First-principles data

Calculations on Sr₃Se₂Te (P3̄m1) with SOGGA yield a lowest optical phonon at the zone centre (negative if imaginary) of 72.34 cm⁻¹.